formula & space group & case & method & result \\
\hline
MnP-type WP(001) & Pnma & d$_{slab}$ = 6.2 Å & PBE & average DOS within approximately ±0.2 eV of the Fermi level 0.779 states/eV per atom \\
β-Ga2Se3 & Cc & (010) surface, 17.5 Å film & optB86b-vdW & electron affinity (EA) 4.23 eV \\
In$_4$PAsSb$_2$ & Pmm2 & neutral Sb monovacancy (site 1 of 2), simulation box of 32 atoms & PBEsol & average displacement of first-nearest-neighbor atoms away from the defect site -0.295 Å; maximum change in position of a host atom 0.651 Å \\
2H-TaS$_2$ & - & - & LDA & average DOS within approximately ±0.2 eV of the Fermi level 0.755 states/eV per atom \\